First-principles data

DFT-PBE run on Mn(001) slab in No. 225, 3.5 Å thick film (remark: doubtful) finished: work function Φ = 4.46 eV; vs expt.: Mn (I-43m): work function 3.95 eV (approximate, photoelectric threshold)
RPBE+D3 run on EuGe2-type SrGe2(11-20) slab, 8.2 Å thick film finished: work function Φ = 3.39 eV
DFT-PBE run on MnP-type NiSi(100) slab, 10.3 Å thick film finished: work function Φ = 4.83 eV; vs expt.: NiSi (Pnma): work function 4.7 eV
DFT-PBEsol run on B1 CdO(110) slab, 11.7 Å thick film finished: work function Φ = 4.91 eV
DFT-r2SCAN run on MoTi, thin (010)-oriented layer, ~12 Å thick ({110} of the parent cubic lattice), outermost Ti replaced by Ni (remark: doubtful) finished: work function Φ = 4.23 eV
AM05 run on TiSi2, thin (010)-oriented layer, ≈8-Å-thick layer finished: work function Φ = 4.48 eV
DFT-PBEsol run on Ta3CN2(010) slab in No. 38, 13.7 Å thick film finished: work function Φ = 4.45 eV
DFT (LDA) run on WTaO4(100) slab in No. 65, 10.5 Å thick film finished: work function Φ = 4.65 eV
DFT-PBE run on InAg2(11-20) slab in No. 166, 4.7 Å thick film finished: work function Φ = 4.32 eV
DFT-PBEsol run on B1 InAs(001) slab, 11.3 Å thick film finished: work function Φ = 4.54 eV; vs expt.: InAs (F-43m): work function 5.07 eV
revPBE run on fluorite-type NiSi2(110) slab, 17.3 Å thick film finished: work function Φ = 4.48 eV; vs expt.: NiSi2 (Fm-3m): work function 5.03 eV
DFT-PBE run on BaSi, thin (100)-oriented layer, ≈8-Å-thick layer finished: work function Φ = 3.09 eV
DFT-PBEsol run on WGeSi in I4mm, (100) surface, 8.1 Å film finished: work function Φ = 4.91 eV
DFT-PBE run on fct PtFe(110) slab, 5.7 Å thick film finished: work function Φ = 5.03 eV
DFT-r2SCAN run on rutile VO2(100) slab, 4.5 Å thick film finished: work function Φ = 5.75 eV; vs expt.: VO2 (P21/c): work function 4.81 eV
DFT (LDA) run on SrRu2As2 in I4/mmm, (100) surface, 8.3 Å film finished: work function Φ = 4.28 eV